Simulation summary

We ran r²SCAN on monoclinic La₂Y₃S₄ (C2/m) and found that its average La Bader charge is 1.15 e, its average Y Bader charge is 1.47 e and its average S Bader charge is -1.68 e.
We ran r²SCAN on monoclinic Rh(Se₂O₅)(SeO₄) (Cc) and found that its average Rh Bader charge is 1.75 e, its average Se Bader charge is 2.37 e and its average O Bader charge is -0.99 e.
We ran r2SCAN+rVV10 on tetragonal Cs₃BeBr₅ (I4/mcm) and found that its average Cs Bader charge is 0.84 e, its average Be Bader charge is 1.69 e and its average Br Bader charge is -0.84 e.
When Ca4PtBiO (I4mm) is calculated with r2SCAN+rVV10, the average Ca Bader charge is 1.40 e, the average Pt Bader charge is -2.05 e, the average Bi Bader charge is -2.00 e and the average O Bader charge is -1.53 e.
We ran r2SCAN+rVV10 on hexagonal BaCuBi (P6̄m2) and found that its average Ba Bader charge is 1.28 e, its average Cu Bader charge is -0.27 e and its average Bi Bader charge is -1.01 e.
We ran r2SCAN+rVV10 on FrCeAgS3 (Cmcm) and found that its average Fr Bader charge is 0.83 e, its average Ag Bader charge is 0.30 e, its average Ce Bader charge is 1.94 e and its average S Bader charge is -1.02 e.
We ran r²SCAN on rhombohedral Mg₂InTi₃S₈ (R3̄m) and found that its average Mg Bader charge is 1.68 e, its average In Bader charge is 1.43 e, its average Ti Bader charge is 1.76 e and its average S Bader charge is -1.26 e.
When Na3Tl3PdO8 (R-3m) is calculated with r²SCAN, the average Na Bader charge is 0.88 e, the average Tl Bader charge is 1.51 e, the average Pd Bader charge is 1.47 e and the average O Bader charge is -1.08 e.
When Mg6AuZn5 (P2/m) is calculated with r²SCAN, the average Mg Bader charge is 1.56 e, the average Au Bader charge is -2.39 e and the average Zn Bader charge is -1.39 e.
We ran r²SCAN on orthorhombic ZnTa₂O₆ (Imm2) and found that its average Zn Bader charge is 1.37 e, its average Ta Bader charge is 3.06 e and its average O Bader charge is -1.25 e.
We ran r²SCAN on monoclinic Ba₆NiIn₂ (P2₁/c) and found that its average Ba Bader charge is 0.94 e, its average Ni Bader charge is -1.40 e and its average In Bader charge is -2.00 e.
We ran r²SCAN on tetragonal La₃Au₂ (P4/mbm) and found that its average La Bader charge is 1.10 e and its average Au Bader charge is -1.64 e.